Crystal & Theory & Remark & Valence-band edge of the bottom layer above that of the top layer [eV] \\
\hline
MgI2/BiOI vdW heterojunction & r2SCAN+rVV10 with HSE06 band edges & this method failed a lab check: barrier for holes & -0.180 \\
LaOCl on MoSTe & r2SCAN+rVV10 with HSE06 band edges & this method failed a lab check: barrier for holes & 3.33 \\
HfSeS/In2Se3-oct vdW heterojunction & r2SCAN+rVV10 with HSE06 band edges & this method failed a lab check: barrier for holes & -0.750 \\
CaFI/MoSi2N4 vdW heterojunction & r2SCAN+rVV10 with HSE06 band edges & this method failed a lab check: barrier for holes & 1.08 \\
MgAl2Se4/ZrSe3 vdW heterojunction & r2SCAN+rVV10 with HSE06 band edges & this method failed a lab check: barrier for holes & -0.428 \\
LaOI/HfS3 vdW heterojunction & r2SCAN+rVV10 with HSE06 band edges & this method failed a lab check: barrier for holes & 0.428 \\
WTeSe on MoSTe & r2SCAN+rVV10 with HSE06 band edges & this method failed a lab check: barrier for holes & 0.592 \\
MoSi2N4/WSi2N4 vdW heterojunction & r2SCAN+rVV10 with HSE06 band edges & this method failed a lab check: barrier for holes & 0.294 \\
WSeS on Mo0.5W0.5Se2 & r2SCAN+rVV10 with HSE06 band edges & this method failed a lab check: barrier for holes & 0.451 \\
MgI2/PtSTe vdW heterojunction & r2SCAN+rVV10 with HSE06 band edges & this method failed a lab check: barrier for holes & 1.84 \\
WSi2N4/HfNBr vdW heterojunction & r2SCAN+rVV10 with HSE06 band edges & this method failed a lab check: barrier for holes & -1.33 \\
BN/ZrSeS vdW heterojunction & r2SCAN+rVV10 with HSE06 band edges & this method failed a lab check: barrier for holes & 0.444 \\
WSi2N4/SnS2 vdW heterojunction & r2SCAN+rVV10 with HSE06 band edges & this method failed a lab check: barrier for holes & -1.69 \\
ZrS2/HfS2 vdW heterojunction & r2SCAN+rVV10 with HSE06 band edges & this method failed a lab check: barrier for holes & 0.107 \\
PbO/SnS2 vdW heterojunction & r2SCAN+rVV10 with HSE06 band edges & unreliable, as it has next to no gap; this method failed a lab check: barrier for holes & -1.65 \\
ZrSeS/Mo0.75W0.25Te2 vdW heterojunction & r2SCAN+rVV10 with HSE06 band edges & unreliable, as it has next to no gap; this method failed a lab check: barrier for holes & 1.12 \\
ScOBr/WSeS vdW heterojunction & r2SCAN+rVV10 with HSE06 band edges & this method failed a lab check: barrier for holes & 2.21 \\
WSi2N4/WSeTe vdW heterojunction & r2SCAN+rVV10 with HSE06 band edges & this method failed a lab check: barrier for holes & 1.10 \\
MoTe2/HfNCl vdW heterojunction & r2SCAN+rVV10 with HSE06 band edges & this method failed a lab check: barrier for holes & -2.45 \\
ZnPS3/GaSe vdW heterojunction & r2SCAN+rVV10 with HSE06 band edges & this method failed a lab check: barrier for holes & 0.380 \\
PtSSe/InSe vdW heterojunction & r2SCAN+rVV10 with HSE06 band edges & this method failed a lab check: barrier for holes & -0.350 \\
In2Se3-tet/GaGeTe vdW heterojunction & r2SCAN+rVV10 with HSE06 band edges & this method failed a lab check: barrier for holes & 0.103 \\
GaTe on phosphorene & r2SCAN+rVV10 with HSE06 band edges & this method failed a lab check: barrier for holes & 0.315 \\
Mo0.5W0.5Se2/ZrSe2 vdW heterojunction & r2SCAN+rVV10 with HSE06 band edges & this method failed a lab check: barrier for holes & -0.509 \\